DFT results

ordered Hf$_{0.5}$Zr$_{0.25}$Ti$_{0.25}$Se$_{2}$ in P3m1, neutral Se vacancy (site 6 of 8), 36-atom cell by optB88-vdW => calculated gap between filled and empty levels 0.000 eV
HfB in Cmcm, (001) facet, 11.2 Å film by optB88-vdW => calculated band gap 0.00 eV [measured: bulk HfB (cubic, Fm-3m): band gap = 0 eV (a metal, no gap)]
Mn2Bi3 in R-3c by GGA-PBEsol (remark: without LO-TO splitting) => highest zone-center phonon frequency 221 cm⁻¹
Co$_{2}$ZnSi in Fm$\bar{3}$m, (110) facet, 7.9 Å film by r²SCAN => calculated band gap 0.00 eV